DFT results

According to PBEsol, Ta3CN2 (space group Amm2, No. 38) (-3.6% isotropic strain within the (001) plane) has a lattice constant a of 2.808 Å, a lattice constant b of 8.823 Å, a lattice constant c of 5.320 Å, a density of 14.69 g/cm³, a mean distance to the nearest neighbour of 2.063 Å and a shortest distance from C to its first shell of neighbours of 2.081 Å.
According to PBE+U, FeCo4O5 (space group P-1, No. 2) has a lattice constant a of 3.029 Å, a lattice constant b of 3.040 Å and a lattice constant c of 12.56 Å.
According to r2SCAN, TaNbN2 (space group Pmma, No. 51) (uniaxial [010] strain of +0.5%) has a lattice constant a of 5.603 Å, a lattice constant b of 2.976 Å, a lattice constant c of 5.121 Å, a density of 11.74 g/cm³, a mean distance to the nearest neighbour of 2.208 Å and a shortest distance from Ta to its first shell of neighbours of 2.203 Å.
According to PBE, MgPb3 (space group P-6m2) has a lattice constant a of 3.526 Å, a lattice constant c of 11.04 Å, a density of 9.025 g/cm³ and a mean distance to the nearest neighbour of 3.317 Å.